Simulation summary

PBE0-D3(BJ) predicts that the gas-phase reaction SiH3N(C(CH3)(NCH3))(CH3) → HMe-amd + SiH2 (HMe-amd: N,N'-dimethylacetamidine) (remark: not checked against measurements) has a molar reaction enthalpy at 298 K of 282.4 kJ mol⁻¹ and an entropy change on reaction at a temperature of 298 K and a pressure of 1 bar of 158 J/(mol K).
LAK on r2SCAN geometries gives a Zn atom (bonded to 4 O; 2.80 Å from the defect) at interstitial H (charge +1; as a hydroxyl; nearest metals Zn at 2.4 Å, Zn at 2.6 Å, Zn at 2.6 Å, Zn at 2.6 Å and Zn at 2.7 Å) in amorphous ternary oxide containing gallium and zinc in a mole ratio of 1 to 5 (remark: such values missed their lab check; a learned potential made the glass; the sign means little, as η is near 1) an electric quadrupole interaction constant C_Q(⁶⁷Zn) of 17.8 MHz.
r2SCAN+rVV10 gives CF3COOH adsorbed on Mo(110), with half a layer of O in threefold hollows (2×1) (coverage 0.89 per nm², intact) (remark: at best metastable, as a reacted form is lower in r2SCAN+rVV10) a substrate deformation energy E_def,sub of 0.16 eV, an adsorbate deformation energy of 0.48 eV, an interaction energy of adsorbate and substrate frozen in their adsorbed geometries of -1.83 eV and a nonlocal correlation contribution to the adsorption energy (dispersion) of -0.38 eV.
r2SCAN meta-GGA predicts that slip by 1/2[1-11] on (110) in cubic CoAl (cobalt monoaluminide) (Pm-3m, No. 221) (3% tensile strain normal to the plane, including the work done against the constant normal stress) has a magnitude of the slip vector of 2.445 angstrom.
HSE06 on r2SCAN geometries gives an O atom (bonded to 1 In and 3 Zn at 1.92 to 2.09 Å) in amorphous ternary oxide containing indium and zinc in a mole ratio of 1 to 2 (non-defective cell, melt-quench realization 1) (remark: such values missed their lab check; a learned potential made the glass) an electric quadrupole coupling constant C_Q of the O-17 nucleus of 1.36 MHz.
r2SCAN meta-GGA gives Ge (Fd-3m) with In on 0.781% of the Ge sites (3.4×10²⁰ cm⁻³) (periodic array of neutral dopants, at the undoped r2SCAN lattice, no spin-orbit coupling, conduction band edge taken at L) (remark: not checked against measurements) a hole Fermi energy measured down from the top of the valence band of 0.208 eV and a CBM position above EF of 0.605 eV.
HSE06 hybrid DFT predicts that Re on W's site beside O on Se's site in free-standing monolayer 2H-WSe2 (remark: such sites, shapes and spins missed their lab check) has a Bader charge of the Re atom in charge state -1 of 0.81 e, a minimum O–W distance for defect charge -1 of 2.04 angstrom and a Bader charge of the O atom in charge state -1 of -1.11 e.
BEEF-vdW on rev-vdW-DF2 geometries gives an ordered monolayer of the phosphonic acid C6H7O3P (R-PO(OH)2 → RPO3H* + ½ H2, R = phenyl) on unmodified TiN (100) surface (4.48 × 10¹⁴ molecules/cm², 2 per cell) (remark: not checked against measurements) a ΔE_rxn per molecule (vs uncoated surface + gas, negative if favourable) of -2.63 eV and a work function of the bare surface of 3.14 eV.
r2SCAN+rVV10 on rescaled rev-vdW-DF2 geometries gives one Hf atom replacing one Si atom 2.7 Å under the Si-terminated (011) face of IrSi (lattice parameters b < a < c) (remark: the same calculation in rev-vdW-DF2 missed its lab check on pure metals; a whole plane shifted sideways, so it may depend on the slab's size) a Hf_Si defect formation energy with chemical potentials from solid Hf and solid Si of -0.24 eV.
HSE06-D3(BJ)//r2SCAN+rVV10 gives the reaction Hf* + 4 Cl* + HCOOH(g) → Hf vacancy + HfCl3(HCOO)(g) + HCl(g) at a top Hf atom (originally bonded to 4 O and 3 Cl) on chlorinated monoclinic HfO2(-111), with 9.2 Cl per nm² (1.31 nm² cell) (remark: r2SCAN+rVV10 missed its lab check on which materials etch; includes the strain of a crowded layer; may include a rearrangement of the surface) a ΔE_rxn per atom removed (overall reaction) of 2.05 eV.
DD-RSH-CAM gives Zn_i in tetragonal lead(II) titanate (P4mm, No. 99) (remark: a lower state may be missing; this method missed its lab check on levels) a no-phonon line energy for hole trapping by the defect in charge state +1 of 2.70 eV, a structural relaxation energy after a defect of charge +1 captures a hole of 1.10 eV, a mean energy of the phonons coupled to hole capture by a centre of charge +1 of 80 meV, a lower limit of the Huang-Rhys parameter for hole capture at q = +1 of 13.8, a classical barrier height Eb for nonradiative h⁺ capture at q = +1 of 0.58 eV and a free-to-bound emission peak (radiative hole capture, initial q = +1) of 1.60 eV.
PBE0-D3(BJ)//ωB97X-D3(BJ) gives the gas-phase silylation Ni(tmeda)Cl2 + Si2H6 → Ni(tmeda)(SiH3)Cl + SiH3Cl (tmeda: tetramethylethylenediamine) (remark: not checked against measurements) an activation enthalpy ΔH‡ at 298 K for the singlet pathway from isolated reactants of 112.1 kJ mol⁻¹.
r2SCAN meta-GGA predicts that an O atom (bonded to 1 Ga and 3 Zn; 3.57 Å from the defect) at an O vacancy holding one H (charge +1; as H on metal; the missing O was bonded to 1 In, 1 Ga and 1 Zn; nearest metals Zn at 1.9 Å, In at 2.1 Å, Ga at 2.7 Å, Zn at 3.4 Å and Zn at 3.4 Å) in InGaZnO4 in a low-density amorphous state at 5.53 g/cm³ (remark: not checked against measurements; a learned potential made the glass; includes a lasting rearrangement of the glass; without the cell's charged background, about 0.2 eV higher per unit of positive charge; with the core hole its sign may differ) has an O 1s binding energy shift in the initial-state approximation, relative to the O mean in the pristine film of 0.69 eV and an initial-state oxygen 1s core-electron binding energy minus that of the same atom without the defect of 0.18 eV.
ωB97M(2)//PBE0-D3(BJ) predicts that the gas-phase reaction Mn(iPr-amd)2 → Mn(iPr-amd) + iPr-amd (iPr-amd: N,N'-diisopropylacetamidinato) (remark: not checked against measurements) has a BDE at 298 K of 394.2 kJ mol⁻¹.
PBE0-D3(BJ)//ωB97X-D3(BJ) predicts that the ionizing collision of an electron with a free IrOBr molecule producing IrBr + O⁺ + 2e (remark: not checked against measurements) has a thermochemical threshold at 0 K of 18.79 eV.
RPBE//rev-vdW-DF2 predicts that the reaction Ir(CH3CH(CH2)CH3)F5* → Ir(CH3C(CH2)CH3)F5* + H* on Al/Ir-terminated IrAl(110) (remark: this method puts whole depositions too far uphill; a bond is so stretched that an adsorbate may be little more than its pieces) has a reaction energy relative to isolated adsorbed species, without coadsorbate interactions of -0.36 eV.